Simulation summary

With rev-vdW-DF2, we obtain for the dissociation of adsorbed BH<sub>2</sub>Br into adsorbed BHBr and H on Mo(321) a B-H distance in the transition state (breaking bond) of 1.90 Å, a magnitude of the transition state's imaginary frequency (rigid slab) of 167 cm-1, a net Bader charge on the adsorbate in the transition state of -1.02 e and a zero-point correction to the forward barrier of -0.09 eV.
With rev-vdW-DF2, we obtain for H abstraction from BH<sub>3</sub>* forming BH<sub>2</sub>* and H* on Ru(0001) functionalized with 2.5 acac per nm² (1.59 nm² cell, acac: acetylacetonate) a B-H distance in the transition state (breaking bond) of 2.21 Å, a magnitude of the transition state's imaginary frequency (rigid slab) of 291 cm-1, a net Bader charge on the adsorbate in the transition state of -0.36 e and a zero-point correction to the forward barrier of -0.09 eV.
With rev-vdW-DF2, we obtain for the dissociation of adsorbed BHF into adsorbed BF and H on Ir(211) (remark: the saddle is mainly another motion than the bond's breaking) a B-H distance in the transition state (breaking bond) of 1.23 Å, a magnitude of the transition state's imaginary frequency (rigid slab) of 216 cm-1, a net Bader charge on the adsorbate in the transition state of 0.08 e and a zero-point correction to the forward barrier of -0.02 eV.
Calculations on hydrogen transfer from adsorbed BH<sub>2</sub>N(C(CH<sub>3</sub>)(NCH<sub>3</sub>))(CH<sub>3</sub>) to the Cu(111) surface leaving adsorbed BHN(C(CH<sub>3</sub>)(NCH<sub>3</sub>))(CH<sub>3</sub>) with rev-vdW-DF2 yield a B-H distance in the transition state (breaking bond) of 1.96 Å, a magnitude of the transition state's imaginary frequency (rigid slab) of 699 cm-1, a net Bader charge on the adsorbate in the transition state of -0.32 e and a zero-point correction to the forward barrier of -0.11 eV.